DFT results

GGA-PBEsol predicts that Zn$_{2}$Cd$_{5}$SSe$_{6}$ (space group R3m, rhombohedral) has a formation energy of -0.59 eV per atom.
r²SCAN gives ZrVTi2Ge2Si6 (space group C2) a mean distance from the V site to its 10 nearest neighbours of 2.657 Å.